DFT results

A (11-20) surface slab of Mo2C (approximately 10 Å thick, with W on the outermost Mo sites) was studied in GGA-PBEsol, where its DOS within ~0.2 eV of EF equals 0.771 states/eV per atom.